When the band of the Ga-N stretch of N bonded to three Ga and Hf (mixed with the antisymmetric Hf-N stretch of N bonded to three Ga and Hf; symmetric Ga-N stretch of N bonded to three Ga and Hf; the lower in wavenumber of 2 such; one mode per cell) at the reacting site after the step HfCl4 → HfCl3* + Cl* on adsorbate-free GaN(10-10) (1.0 nm² cell) is calculated with r2SCAN+rVV10 (remark: the product may have lower forms), the wave number (harmonic) is 457 1/cm. We ran DFT-PBEsol on the band of the in-plane vibration of H bonded to three Ru (the lower in wavenumber of 2 such; 3 modes per cell) at the reacting site after the step SiH3* → SiH2* + H* (earlier: SiH4 dissociates at its bond to H) on pristine Ru(0001) (1.0 nm² cell) (remark: such values missed their lab check in r2SCAN+rVV10; other bonds also changed, which the equation doesn't show; the product may have lower forms) and found that its intensity-weighted ⟨ν̃_harm⟩ is 706 1/cm.